Q: What does optB88-vdW//r2SCAN+rVV10 give for a full inhibitor layer of hexanethiol (bound by HexSH → C6H13S* + ½ H2) on clean Ru(0001) (supercell area 1.57 nm², surface density 5.7 molecules per nm²) (remark: r2SCAN+rVV10 missed its lab check on layers' densities and losses)?
A: The layer-averaged reaction energy per molecule is -2.50 eV and the reaction energy for refilling the vacancy left by the most weakly bound molecule is -2.46 eV.

Task: estimate the RPBE//r2SCAN+rVV10 result for a full inhibitor layer of acetic acid (bound by AcOH → C2H3O2* + ½ H2) on clean Cu(111) (supercell area 1.48 nm², surface density 6.7 molecules per nm²) (remark: r2SCAN+rVV10 missed its lab check on layers' densities and losses).
Answer: layer-averaged reaction energy per molecule 0.50 eV and reaction energy for refilling the vacancy left by the most weakly bound molecule 1.10 eV

Q: What does r2SCAN+rVV10 give for a full inhibitor layer of 3-hexyne (bound by hexyne + H* → C6H11*) on amorphous SiO2 with 4.1 OH per nm² (1.45 nm² cell, 3.4 molecules per nm²) (remark: this method missed its lab check on layers' densities and losses; one patch of a glass that a learned potential made; the slab has a lower form; this layer may not form)?
A: The layer-averaged reaction energy per molecule is -1.46 eV.

Q: What does rev-vdW-DF2//r2SCAN+rVV10 give for a full inhibitor layer of butyltrihydroxysilane (bound by Si(nBu)(OH)3 + OH* → SiC4H11O3* + H2O) on amorphous HfO₂ with 6.7×10¹⁴ OH/cm² (supercell area 1.19 nm², surface density 4.2 molecules per nm²) (remark: r2SCAN+rVV10 missed its lab check on layers' densities and losses; one patch of a glass that a learned potential made; sensitive to the site; some protons have moved)?
A: The layer-averaged reaction energy per molecule is -0.89 eV and the reaction energy for refilling the vacancy left by the most weakly bound molecule is -0.39 eV.